Q: What does r²SCAN+rVV10 give for dicobalt hexacarbonyl tert-butylacetylene adsorbed on Ir(111), with a quarter layer of O in fcc hollows (2×2) (coverage 0.98 per nm², reacted: split into Co2C10H10O4 (on Ir), CO (on Ir and O) and CO2 (with O from the surface, unbound), 3 Co-C bonds opened and 1 Co-C bond formed) (remark: not checked against measurements; other products may be lower)?
A: The adsorption energy of the reacted state relative to the gas-phase molecule (negative if exothermic) is -5.17 eV.

Task: estimate the r²SCAN+rVV10 result for Sn(NMe2)4 adsorbed on bare Co(0001) (coverage 0.68 per nm², reacted: split into SnC6H18N3 (on Co) and C2H6N (on Co), 1 Sn-N bond opened) (remark: this method missed its lab check; other products may be lower).
Answer: adsorption energy of the reacted state relative to the gas-phase molecule (negative if exothermic) -4.00 eV